First-principles data

orthorhombic Ca2Ga(CN2)2N [Pmn2_1, no. 31]; r2SCAN; formation energy: -0.8 eV per atom
monoclinic CaAlO2 [P2_1/c, no. 14]; r2SCAN; mean atomic volume: 13 A^3/atom
LiMg3Co4Mn8S16 [P-4m2]; r2SCAN; formation energy: -1.1 eV per atom
tetragonal Ti6C2N [P4_2/mnm, no. 136]; r2SCAN; modulus of rigidity (G): 124 GPa; Young's modulus E: 309 GPa